Computed values

When the aqueous redox couple [VF₅(OH)]⁻/[VF₅(H₂O)]⁻, written as [VF₅(OH)]⁻ + H⁺ + e⁻ ⇌ [VF₅(H₂O)]⁻ is calculated with ωB97M-V/SMD//B3LYP-D4 with no outer waters (remark: this method missed its lab check; the method's mean absolute error on like measurements is 0.49 V), the standard potential E° vs. SHE is 2.12 V.
When the aqueous half-reaction [TiF3(OH)(H2O)2] + e⁻ ⇌ [TiF3(OH)(H2O)2]⁻ is calculated with r²SCAN-D4/SMD//B3LYP-D4 with 12 explicit outer waters (remark: the method's mean absolute error on like measurements is 0.30 V), the standard potential E° vs. SHE is -0.78 V.
We ran ωB97M-V/SMD//B3LYP-D4 with 12 explicit outer waters on the cathodic half-reaction [Ce(H₃SiO₄)(H₂O)₇]³⁺ + e⁻ → [Ce(H₃SiO₄)(H₂O)₇]²⁺ in aqueous medium (ligand, in any protonation state: silicate) (remark: the method's mean absolute error on like measurements is 0.19 V) and found that its standard potential E° vs. SHE is 1.89 V.
When the aqueous half-reaction [Ru(NH3)5(H2O)2]⁴⁺ + e⁻ ⇌ [Ru(NH3)5(H2O)]³⁺ + H2O is calculated with ωB97M-V/SMD//B3LYP-D4 with 12 explicit outer waters (remark: the method's mean absolute error on like measurements is 0.19 V), the standard potential E° vs. SHE is 1.96 V.